Computed values

Crystal  Space group  Case  Functional  Remark  Lattice thermal conductivity at 300 K for a defect concentration of 1 × 10¹⁷ cm⁻³ [W m⁻¹ K⁻¹]  Phonon thermal conductivity at 300 K and a defect density of 1 × 10¹⁸ cm⁻³ [W m⁻¹ K⁻¹]  κph (T = 300 K, n_def = 1 × 10¹⁹ cm⁻³) [W m⁻¹ K⁻¹]  300 K lattice thermal conductivity at a defect density of 1E20 cm-3 [W m⁻¹ K⁻¹]
4H-SiC  P63mc  Cu on C's site, 4H polytype, quasi-cubic (k) C site, charge +3, Cu relaxed off the site, no free-carrier scattering, averaged over directions  r2SCAN + T-matrix and Boltzmann transport  this method missed its lab check on dopants that give free carriers; the defect's scattering is probably a little low; may not be converged in the phonon mesh  425  402  312  148